Lu7ScW8O32 (C2); r2SCAN+U; rigidity modulus 73 GPa; Young's modulus E 192 GPa
GdTeI (Pmmn); r2SCAN+rVV10; rigidity modulus 13 GPa; Young's modulus E 33 GPa
gold bismuth phosphide (Au4BiP10) (R3m); r²SCAN; rigidity modulus 43 GPa; Young's modulus E 111 GPa
yttrium zirconium nitride (YZr2N3) (C2/m); r²SCAN; rigidity modulus 161 GPa; Young's modulus E 391 GPa